Simulation summary

Compound; Space group; Functional; Remark; Energy relative to the P31m phase [meV per atom]
NiHf; R-3m; N12-SX; doubtful: it includes the strain energy of another functional's geometry; 320.0